When the (001) surface of orthorhombic CsO4I (Pnma) (7.2 Å film) is calculated with r2SCAN, the electron affinity χ is 4.19 eV.